Computed values

MgPt2Si (space group #63) was studied in r2SCAN, where its PDOS(E_F) of platinum 5d orbitals per eV per atom of Pt equals 0.14 and its PDOS(E_F) of silicon 3p orbitals per eV per atom of Si equals 0.25. WMo2Mn5B2 (space group #127) was studied in r2SCAN, where its PDOS(E_F) of tungsten 5d orbitals per eV per atom of W equals 0.43, its PDOS(E_F) of molybdenum 4d orbitals per eV per atom of Mo equals 0.82, its PDOS(E_F) of manganese 3d orbitals per eV per atom of Mn equals 0.69 and its PDOS(E_F) of boron 2p orbitals per eV per atom of B equals 0.20.